DFT results

Q: What does r2SCAN+rVV10 give for the reaction O-H* + Si(NMe2)4 → O-Si(NMe2)3* + HNMe2 (first ligand exchange) on hydroxylated α-Al2O3(0001) with 15.3 bridging OH per nm² (1.37 nm² cell) (remark: charges from the smooth valence density)?
A: The Bader charge of the reacting O atom at the transition state is -1.58 e, the Bader charge of the reacting H atom at the transition state is 0.57 e, the Bader charge of the reacting Si atom at the transition state is 3.04 e and the Bader charge of the reacting N atom at the transition state is -1.40 e.

Task: estimate the r2SCAN+rVV10 result for the reaction O-H* + AlEt3 → O-AlEt2* + C2H6 (first ligand exchange) on monoclinic ZrO2(-111) bearing 4.5 bridging OH per nm² (hydroxylated) (1.33 nm² cell) (remark: charges from the smooth valence density).
Answer: Bader charge of the reacting O atom at the transition state -1.44 e, Bader charge of the reacting H atom at the transition state 0.56 e, Bader charge of the reacting Al atom at the transition state 2.37 e and Bader charge of the reacting C atom at the transition state -0.47 e

Q: What does r2SCAN+rVV10 give for the etch step (*CH2)(*O)2SiF + CH3F(g) → (*CH2)(*O)SiF2 + *OCH3 (CH3F breaking the Si-O back bond; CH2 in place of one of the site's O neighbours) on α-cristobalite SiO2(101) surface with 4.9 single silanols/nm² (1.63 nm² cell) (remark: charges from the smooth valence density)?
A: The Bader charge of the reacting O atom at the transition state is -1.50 e, the Bader charge of the reacting Si atom at the transition state is 3.17 e, the Bader charge of the reacting C atom at the transition state is -0.02 e and the Bader charge of the reacting F atom at the transition state is -0.79 e.